According to HISS, $\mathrm{Pt_{Zr}}$ in monoclinic ZrO$_2$ [No. 14] (total spin moment of 1 μB in the -3 charge state and 0 μB in the -4 charge state, with a metastable structure in the -4 charge state) (remark: one charge is never the lowest (negative U); it has rearranged away from the named sites; a lower electronic state was found; such values missed their lab check) has a vertical photoionization energy (electron release from charge -4) of 2.32 eV.
According to RPBE on r2SCAN geometries, dissolved Ru in HfC [Fm-3m] (rich limits set by the pure elements or spontaneous vacancies, ignoring other compounds) (remark: the same calculation in r2SCAN missed its lab check; this route is in doubt) has an equilibrium activation energy of diffusion by Hf vacancies, from its most stable site (Hf-rich) of 10.52 eV and an equilibrium activation energy of diffusion by Hf vacancies, from its most stable site (C-rich) of 9.40 eV.
According to HSE06 on r2SCAN geometries, a Zn atom (bonded to 4 O; 3.86 Å from the defect) at an O vacancy with one H 2.2 Å away (charge -1; as H on metal; the missing O was bonded to 3 In and 1 Ga; the metals nearest to the vacant site are Ga at 1.6 Å, In at 2.2 Å, In at 2.5 Å, In at 2.5 Å and Ga at 3.4 Å) in amorphous 2:1:2 indium-gallium-zinc oxide (remark: such values missed their lab check; a learned potential made the glass; it may ionize in a larger cell; metals trap two of the electrons, and in HSE06 such forms are almost never as stable as charge +1) has a quadrupole coupling C_Q of ⁶⁷Zn of 22.2 MHz.
At the HSE level, the $\mathrm{Sc_{Hf}}$–$\mathrm{Vac_{O}}$ center in ZrHfO$_4$ [No. 7] (at an O site coordinated by 2 Hf and 2 Zr (mean distance 2.19 Å), magnetic moment 1 μB in charge state 0 and 0 μB in charge state -1, metastable configuration in charge state 0) shows a transition level above valence band (0/-1) of 4.09 eV and a transition level below conduction band (0/-1) of 1.53 eV.